DFT results

Task: estimate the r²SCAN + transition-state theory result for oxygen vacancy in amorphous InGaZnO4 (cooling rate 270 K/ps) (168-atom supercell, sample 2) (remark: a learned potential made the glass; not checked against measurements; corrected for the glass's own relaxation).
Answer: activation energy for defect diffusion (charge +2, 100–400 °C) 1.36 eV and common logarithm of the pre-exponential diffusion constant D₀ in cm² s⁻¹, charge state +2, 100 to 400 °C -0.5